PET-OMat-S (machine-learned potential) predicts that neutral interstitial calcium in cubic ordered Ba₀.₇₅Ca₀.₂₅ in Fm-3m, #225 (32-atom cell, Ba-rich growth conditions) has a formation enthalpy of 1.3 eV.
r2SCAN+SOC gives tetragonal MgLa₂P₂ in P4/mbm, #127 (remark: doubtful: it includes the strain energy of another functional's geometry) a ΔH_f of -1.3 eV atom⁻¹.
HISS predicts that a nanosheet of monoclinic PdSnSe₄ in C2/m, #12 (4-layer) has a CBM depth below vacuum of 5.0 eV.
HSE06 predicts that a tin substitutional on germanium in tetragonal Sc₂Ge in P4/nmm, #129 (1 out of 8) has an average DOS within approximately ±0.4 eV of the Fermi level of 0.401 states/eV per atom.
mTASK gives a tungsten substitutional on niobium in tetragonal Rb₂NbSeCl₅ in I4mm, #107 (1 out of 4) a total spin magnetic moment of the cell of 0.998 μB and a maximum site-projected spin moment of 1.213 μB.
PBEsol predicts that a (100) film of Co2Pd2Ni5 (about 10 Å thick (on the ordered crystal's own axes), with Fe for the outermost Co) has a net spin moment of 1.0 μB/atom.
OFR2 gives trigonal Y₂ZrRh₃ in P-3m1, #164 an average DOS within approximately ±0.4 eV of the Fermi level of 0.618 states/eV per atom.
PET-OMat-S (machine-learned potential) predicts that rhombohedral CoNiCu₂(11-20) in R3m, #160 (7.4 Å thick layer) has a specific surface energy of 2.1 J m⁻².